Task: estimate the r²SCAN with HSE06 band edges result for substitutional Ba on the K site in β-KBH₄.
Answer: zero-phonon line (ZPL) for hole capture at q = 0 6.18 eV, relaxation energy for hole capture in charge state 0 0.44 eV, average vibrational quantum for hole capture by a center of charge 0 95 meV, lower limit of the Huang-Rhys parameter for hole capture at q = 0 4.6, classical energy barrier for hole capture by multiphonon emission at charge 0 18.80 eV and peak photon energy emitted if hole capture by the 0 charge state is radiative 5.74 eV

Task: estimate the r2SCAN result for SrIr₂GaSi(001) (P4/nmm, tetragonal) (terminated by half a plane of Sr, with Ir beneath).
Answer: electron work function 2.61 eV

Q: What does r2SCAN give for YFeCo₃B(0001) (P6/mmm, hexagonal) (YFe₂-terminated, with 3 Co beneath)?
A: The electron work function is 4.05 eV.

Task: estimate the r²SCAN with HSE06 band edges result for interstitial Ag in Ag2CO3 (P21/m) (remark: further charges may be stable).
Answer: ε(+1/-1) − Ev 1.43 eV and Ec − ε(+1/-1) 0.45 eV

Q: What does r²SCAN with HSE06 band edges give for Be on B's site in KBOF2 (P21/c) (site 4e at 0.08 0.15 0.18, in the growth that favours it most)?
A: The defect formation energy ΔHD,q (q = 0, EF = EV) is 2.36 eV and the defect formation energy ΔHD,q (q = -1, EF = EV) is 4.59 eV.

Q: What does r²SCAN with HSE06 band edges give for substitutional Se on the P site in HgP₂ (Pna2₁, orthorhombic) (Wyckoff 4a (0.01, 0.73, 0.15), at the chemical potential limit that most favors the defect)?
A: The defect formation energy ΔHD,q (q = +1, EF = EV) is -0.06 eV, the defect formation energy ΔHD,q (q = 0, EF = EV) is 1.71 eV and the defect formation energy ΔHD,q (q = -1, EF = EV) is 2.76 eV.

Q: What does r²SCAN with HSE06 band edges give for substitutional Mn on the Cu site in NdCuS₂ (P2₁/c, monoclinic)?
A: The emission FWHM at room temperature for hole capture in charge state 0 is 0.32 eV.

Task: estimate the HSE06 result for substitutional Y on the Cd site in AgCdInS₃ (Cm, monoclinic).
Answer: ε(+1/0) − Ev 1.23 eV and Ec − ε(+1/0) 0.02 eV

Task: estimate the HSE06 result for the F-vacancy pair (F_{O}–V_{Si}) in sinoite (Si₂N₂O) (remark: F_O–v_Si(-3) may not be converged).
Answer: net spin moment at charge -3 0 μ_B

Q: What does r2SCAN give for the random-alloy phase of Gd₀.₈₇₅Y₀.₁₂₅TaO₄ (C2/c, monoclinic)?
A: The atomic volume is 12.6 Å3/atom.

Q: What does r2SCAN give for BaRh₂Si₉(010) (C2/c, monoclinic) (terminated by half a plane of Si, with Ba beneath)?
A: The electron work function is 4.49 eV.

Q: What does r²SCAN+rVV10 with HSE06 band edges give for interstitial H in PtOF2 (Pca21) (in equilibrium with the phases into which the crystal would decompose) (remark: further charges may be stable)?
A: The defect formation energy ΔHD,q (q = +1, EF = EV) is -1.27 eV.

Task: estimate the r²SCAN+rVV10 with HSE06 band edges result for substitutional Te on the As site in Ba₂GeAs₂ (P2₁/c, monoclinic) (lattice site 4e (0.24, 0.1, 0.67), growth environment where the defect forms most readily).
Answer: defect formation energy ΔHD,q (q = +1, EF = EV) 0.76 eV and defect formation energy ΔHD,q (q = -1, EF = EV) 2.25 eV

Task: estimate the HSE06 result for the (001) surface of FeS6F2 (P-1) (ending in S over S and S, from the bulk band edges).
Answer: E_vac − E_CBM 3.28 eV

Task: estimate the r²SCAN with HSE06 band edges result for Ru vacancy in LiMg2RuH7 (P63/mmc) (in equilibrium with the phases into which the crystal would decompose) (remark: further charges may be stable).
Answer: defect formation energy with EF halfway between the VBM and CBM 2.04 eV

Task: estimate the r²SCAN+U+rVV10 result for MnF₄ (Cmce, orthorhombic).
Answer: monolayer thickness excluding van der Waals radii 2.95 Å, center-to-center distance between adjacent layers in the bulk 4.72 Å and shortest interlayer contact 2.85 Å

Task: estimate the HSE06 result for BaCuScSeS₂(130) (Cmcm, orthorhombic) (Cu-terminated, with Ba beneath, from the bulk band edges).
Answer: ionization potential 4.21 eV

Task: estimate the r²SCAN+rVV10 result for an isolated Ta solute atom in HfTe₃ (P2₁/m, monoclinic) (remark: it replaces Hf; with a chemical potential of -2.89 eV for the replaced atom).
Answer: E_sol relative to the pure solute element -1.31 eV

Task: estimate the r2SCAN result for the (110) surface of PtIn6Ga2O8 (Fm-3m) (ending in half a plane of In over 2 O).
Answer: occupied surface-state energy referenced to the valence band top 0.32 eV and mean tensile surface stress (τ11 + τ22)/2 -0.1 N/m

Task: estimate the r2SCAN result for a neutral B vacancy in Fe₂AlB₂ MAB phase (B-rich limit).
Answer: E_form 0.97 eV

Q: What does r²SCAN+rVV10 with HSE06 band edges give for N on Se's site in ScPSe3S (P-1) (site 2i at 0.12 0.54 0.79)?
A: The emission FWHM at room temperature for electron capture in charge state 0 is 0.38 eV.

Q: What does r²SCAN with HSE06 band edges give for N on Al's site in InAlN2 (Pmc21)?
A: The emission FWHM at room temperature for hole capture in charge state 0 is 0.44 eV.

Task: estimate the r²SCAN with HSE06 band edges result for an O vacancy in Cs₃IO₅ (Cmcm, orthorhombic) (8g (0.19, 0.75, 0.25)) (remark: further charges may be stable).
Answer: emission FWHM at room temperature for electron capture in charge state +1 0.66 eV

Q: What does HSE06 give for the (001) surface of BaCaV2O7 (Pnma) (ending in O over O and O, from the bulk band edges)?
A: The ionization potential is 8.49 eV.